DFT results

PBEsol+DMFT predicts that the chromium selenide Cr3Se4 (space group P-1) ((001) plane strained biaxially by +3%) has a largest lasting moment of a d shell in the paramagnet of 3.397 μB and a largest instantaneous moment of a d shell of 3.622 μB.
PBEsol+DMFT predicts that CrMo3C2N2 (space group P3m1) has a largest lasting moment of a d shell in the paramagnet of 0.149 μB, a largest instantaneous moment of a d shell of 1.901 μB and a mass enhancement of the quasiparticles of 1.149.
PBEsol+DMFT gives the copper indium manganese selenide Cu2InMnSe4 (space group I-42m) a largest lasting moment of a d shell in the paramagnet of 4.211 μB and a largest instantaneous moment of a d shell of 4.291 μB.
PBEsol+DMFT predicts that B20 FeSi ((110) plane strained biaxially by -4.5%) has a largest lasting moment of a d shell in the paramagnet of 0.256 μB, a largest instantaneous moment of a d shell of 1.577 μB and a mass enhancement of the quasiparticles of 1.373.
PBEsol+DMFT predicts that the cobalt chromium antimonide CoCrSb (space group Pnma) has a largest lasting moment of a d shell in the paramagnet of 2.499 μB and a largest instantaneous moment of a d shell of 3.088 μB.
PBEsol+DMFT gives the vanadium aluminum nitride V3AlN (space group Cmcm) (at the lattice parameters of V3GaN) a largest lasting moment of a d shell in the paramagnet of 0.254 μB, a largest instantaneous moment of a d shell of 1.869 μB and a mass enhancement of the quasiparticles of 1.366.
PBEsol+DMFT gives Pt10NiPd (space group Cm) a largest lasting moment of a d shell in the paramagnet of 0.610 μB, a largest instantaneous moment of a d shell of 1.065 μB and a mass enhancement of the quasiparticles of 1.174.
PBEsol+DMFT predicts that the lanthanum manganese iron oxide La2MnFeO6 (space group R-3) has a largest lasting moment of a d shell in the paramagnet of 3.699 μB and a largest instantaneous moment of a d shell of 3.741 μB.
PBEsol+DMFT gives Pd8Al (space group C2/m) (on the lattice of Au8Al) a largest lasting moment of a d shell in the paramagnet of 0.090 μB, a largest instantaneous moment of a d shell of 0.697 μB and a mass enhancement of the quasiparticles of 1.186.
PBEsol+DMFT predicts that the Mg-Pt-Ni-In compound MgPtNiIn (space group F-43m) ([111] axis strained uniaxially by -1%) has a largest lasting moment of a d shell in the paramagnet of 0.137 μB, a largest instantaneous moment of a d shell of 0.925 μB and a mass enhancement of the quasiparticles of 1.303.
PBEsol+DMFT predicts that the yttrium nickel oxide Y2Ni2O7 (space group Fd-3m) has a largest lasting moment of a d shell in the paramagnet of 0.038 μB and a largest instantaneous moment of a d shell of 1.206 μB.
PBEsol+DMFT gives cubic PbVO3 (space group Pm-3m) a largest lasting moment of a d shell in the paramagnet of 0.421 μB, a largest instantaneous moment of a d shell of 1.586 μB and a mass enhancement of the quasiparticles of 1.636.
PBEsol+DMFT gives the Mn-Fe-Co compound Mn5Fe2Co3 (space group P4/mmm) ((100) plane strained biaxially by -2%) a largest lasting moment of a d shell in the paramagnet of 2.983 μB and a largest instantaneous moment of a d shell of 3.282 μB.
PBEsol+DMFT predicts that Y2TaNbSn2 (space group P-4m2) (+3% shear strain between [110] and [001]) has a largest lasting moment of a d shell in the paramagnet of 0.114 μB, a largest instantaneous moment of a d shell of 1.729 μB and a mass enhancement of the quasiparticles of 1.022.
PBEsol+DMFT predicts that MnCoGe (space group Pnma) (+3.38% shear strain between [100] and [001]) has a largest lasting moment of a d shell in the paramagnet of 3.005 μB and a largest instantaneous moment of a d shell of 3.278 μB.
PBEsol+DMFT gives the titanium vanadium boride TiVB2 (space group Amm2) a largest lasting moment of a d shell in the paramagnet of 0.165 μB, a largest instantaneous moment of a d shell of 1.798 μB and a mass enhancement of the quasiparticles of 1.184.